First-principles data

ReOsB₄ [#51], reaction: uptake_O2
functional: the RPA on a reaction (on r2SCAN's orbitals)
RPA energy released on O₂ uptake: 8.22 eV per molecule